Calculated properties

We ran harmonic transition-state theory on optB88-vdW//rev-vdW-DF2 on the elementary step H2O2* → OOH* + H* on the Rh(111) surface precovered by 2.5 Me-amd nm⁻² (1.57 nm² cell, Me-amd: N,N'-dimethylacetamidinate) (remark: the same calculation in rev-vdW-DF2 missed its lab check on clean surfaces' barriers; may be too fast, as any rise to the separated fragments isn't counted; a reactant or product has no intact minimum) and found that its log10(k_1/s⁻¹), forward step, T = 200 °C is 8.3, its log10(k_1/s⁻¹), forward step, T = 300 °C is 8.9 and its log10(k_1/s⁻¹), forward step, T = 400 °C is 9.4.